## Al_Si close to the SiO2–Si3N4 interface, 1.1 Å into the amorphous SiO2 from interface 2, at a site bonded to 1 N + 3 O
HISS results
remark: one site in one model; the same calculation in HSE06 missed its lab check
transition level above valence band of amorphous Si3N4 (0/-1): 0.57 eV

## a-In–Ga–Zn–O with cation ratio In:Ga:Zn = 1:2:1, Ga atom (bonded to 4 O; 3.89 Å from the defect) at an O vacancy with one H 2.4 Å away (charge -1; as H on metal; the missing O was bonded to 3 Ga; the metals nearest to the vacant site are Ga at 1.4 Å, Zn at 2.0 Å, Ga at 2.3 Å, Zn at 3.0 Å and Ga at 3.2 Å)
HSE06 on r²SCAN geometries results
remark: such values missed their lab check; a learned potential made the glass; metals trap two of the electrons, and in HSE06 such forms are almost never as stable as charge +1; the sign means little, as η is near 1
quadrupole coupling C_Q of ⁷¹Ga: 15.8 MHz

## W/o-Hf0.5Zr0.5O2/W stack in short circuit ((001)-oriented Pca2_1 film, (110)-oriented metal), 8 cation planes thick, ordered alloy, bcc W strained to fit the film, abrupt single-domain model, polarization counted from cubic fluorite, with 1/2 O removed for each outermost cation at its top interface, polarized toward the top interface
r²SCAN+rVV10 results
remark: not checked against measurements
out-of-plane electric field in the film (negative if it opposes the polarization): -1.8 MV/cm

## acid dissociation [Hf(C2H4NO2)2(OH)2(H2O)] ⇌ [Hf(C2H4NO2)2(OH)3]⁻ + H⁺ in water, ligand, in any protonation state: glycinate
r²SCAN-D4/SMD//B3LYP-D4 with no outer waters and a literature proton hydration energy results
remark: the same calculation in ωB97M-V/SMD missed its lab check; the method's mean absolute error on like measurements is 4.0 log units
pKa at 25 °C: 5.8

## cleavage of adsorbed H2O to adsorbed OH plus adsorbed H on Mo(110) precovered to 1.1 PhMe per nm², 1.75 nm² cell
r²SCAN+rVV10//rev-vdW-DF2 results
remark: not checked against measurements
reaction energy (each species adsorbed separately): -1.59 eV

## pristine wurtzite ZnO(10-10), reaction AlMe2(OiPr) → AlMe(OiPr)* + Me* (dissociative adsorption), 1.34 nm² cell
r²SCAN+rVV10 results
remark: this method missed its lab check on barriers
activation barrier (from the adsorbed state): 0.23 eV
transition-state energy (relative to the separated reactants): -3.02 eV
reverse barrier: 0.63 eV

## monoclinic HfO2 in P21/c, Sn on Hf's site next to Ta on Hf's site, net spin 0 μB at charge +1 and 1 μB at charge 0, in a metastable form at charge 0
HSE06 results
remark: one charge is never the lowest (negative U); the host also self-traps holes; such energies were too low in their lab check
vertical emission energy if radiative (hole capture at charge 0): 3.74 eV
vertical photoionization energy (hole release from charge +1): 5.42 eV

## a-SiO2 surface, OH coverage 4.1 nm⁻², reaction O-H* + O-Cu(dmap)* → (O)2Cu* + Hdmap (later ligand exchange; following O-H* + Cu(dmap)2 → O-Cu(dmap)* + Hdmap; the grafted Cu is bonded to one O of the surface; dmap = 1-dimethylamino-2-propoxo), 1.45 nm² cell
rev-vdW-DF2//r²SCAN+rVV10 results
remark: not checked against measurements; may be largely strain; one patch of a glass that a learned potential made
reaction energy (to the separated products): 2.45 eV
reaction energy (to the adsorbed products, before desorption): -0.01 eV
desorption energy of the gaseous product: 2.47 eV

## hfac adsorbed on Al/Cu-terminated θ-CuAl2(101), hfac: hexafluoroacetylacetonate
r²SCAN+rVV10//rev-vdW-DF2 results
remark: the same calculation in rev-vdW-DF2 missed its lab check; the surface itself rearranges
formation energy (against H2O(g), CH4(g), HF(g) and H2(g)): 8.07 eV

## bare Al(111) substrate, ordered monolayer of the carboxylic acid C11H5F17O2 (R-COOH → RCOO* + ½ H2, R = 1H,1H,2H,2H-perfluorodecyl), 2.42 molecules per nm², 1 per cell
BEEF-vdW on rev-vdW-DF2 geometries results
remark: this kind of calculation missed its lab check; such changes were mostly too negative; a thicker slab binds a little more weakly
change in work function on coating: -0.62 eV

## the gas-phase ligand exchange RhF6 + TiCl4 → RhClF5 + TiCl3F
transition-state theory with Eckart tunneling on PBE0-D3(BJ)//ωB97X-D3(BJ) results
remark: not checked against measurements; in ωB97M-V at 300 °C it's limited by collisions, so only an upper bound; overstated, as the saddle lies below the reactants; the pair may be trapped as a complex
log10 of the rate constant in cm³ molecule⁻¹ s⁻¹ (100 °C, high-pressure limit): -9.7
log10 of the rate constant in cm³ molecule⁻¹ s⁻¹ (200 °C, high-pressure limit): -9.7
log10 of the rate constant in cm³ molecule⁻¹ s⁻¹ (300 °C, high-pressure limit): -10.0
log10 of the rate constant in cm³ molecule⁻¹ s⁻¹ (400 °C, high-pressure limit): -10.4

## hydroxylated α-Al2O3(0001), with 5.1 terminal OH and 5.1 bridging OH per nm², reaction O-H* + GaMe3 → O-GaMe2* + CH4 (first ligand exchange), 1.37 nm² cell
transition-state theory on r²SCAN+rVV10 results
remark: this method missed its lab check on barriers
log10 of the rate constant of crossing the barrier in s⁻¹ (from the adsorbed state, 300 °C): 6.6
log10 of the rate constant of crossing the barrier in s⁻¹ (from the adsorbed state, 400 °C): 7.4